compound & case & method & remark & result \\
\hline
a Ga dangling bond (backed by three N) near the interface of SiO2 on the polar faces of GaN & 0.7 Å into the GaN from interface 1, the Ga face, (0001), of GaN against SiO2, total charge 0, reaction: Ga-Cl + H2O → Ga-OH + HCl & DFT-HSE06 & one path at one site in one model; not checked against measurements & energy of the initial state with respect to a lone neutral passivated site and a free H$_2$O molecule -0.96 eV; transition-state energy relative to the isolated neutral passivated site and gas-phase H$_2$O 1.09 eV; energy of the reaction end point, taking the isolated charge-neutral passivated site plus H$_2$O(g) as zero 0.74 eV \\
C dangling bond on a top-layer C_Si antisite back-bonded to three C atoms near the polar-face SiO$_2$/4H-SiC interface (model 4) & 0.9 Å into the 4H-SiC from interface 1, the Si face, (0001), of 4H-SiC against SiO2, total charge 0, reaction: C-Cl + H2O → C-OH + HCl & HISS & one path at one site in one model; the bonds that change differ from those named; not checked against measurements & energy of the initial state with respect to a lone neutral passivated site and a free H$_2$O molecule 0.36 eV; transition-state energy relative to the isolated neutral passivated site and gas-phase H$_2$O 2.99 eV; energy of the reaction end point, taking the isolated charge-neutral passivated site plus H$_2$O(g) as zero 0.67 eV \\
As DB (AsGaIn back-bonded) near Al$_2$O$_3$/In$_{0.5}$Ga$_{0.5}$As(001) with As termination & 1.4 Å into the In0.5Ga0.5As from interface 2, the lower As-terminated (001) face of In0.5Ga0.5As against Al2O3, total charge 0, reaction: As-H + H2O → As-OH + H2 & RPBE & one path at one site in one model; an end point may not be fully relaxed; may include a change elsewhere in the stack; the path dips below its start; not checked against measurements & energy of the initial state with respect to a lone neutral passivated site and a free H$_2$O molecule 0.08 eV \\
near-interface Si dangling bond with two O and one Si back-bonds at SiO$_2$ on Si(001) (model 2) & 0.9 Å into the amorphous SiO2 from interface 1, total charge 0, reaction: Si-Cl + H2O → Si-OH + HCl & r2SCAN+rVV10 & one path at one site in one model; not checked against measurements & energy of the initial state with respect to a lone neutral passivated site and a free H$_2$O molecule -0.44 eV; transition-state energy relative to the isolated neutral passivated site and gas-phase H$_2$O 0.97 eV; energy of the reaction end point, taking the isolated charge-neutral passivated site plus H$_2$O(g) as zero -0.66 eV \\
•Si≡Si3 defect near the HfO$_2$/Si(001) interface & 0.7 Å into the Si from interface 2, the lower (001) face of Si against HfO2, total charge 0, reaction: Si-F + H2O → Si-OH + HF & r2SCAN+rVV10 & one path at one site in one model; an end point may not be fully relaxed; the path dips below its start; not checked against measurements & energy of the initial state with respect to a lone neutral passivated site and a free H$_2$O molecule -1.03 eV \\
germanium dangling bond with two Ge neighbors and one O neighbor, near the interface between Ge(001) and Al$_2$O$_3$ & 0.3 Å into the Ge from interface 2, the lower (001) face of Ge against Al2O3, total charge 0, reaction: Ge-H + H2O → Ge-OH + H2 & RPBE & one path at one site in one model; not checked against measurements & energy of the initial state with respect to a lone neutral passivated site and a free H$_2$O molecule 0.99 eV; transition-state energy relative to the isolated neutral passivated site and gas-phase H$_2$O 2.62 eV; energy of the reaction end point, taking the isolated charge-neutral passivated site plus H$_2$O(g) as zero 1.97 eV \\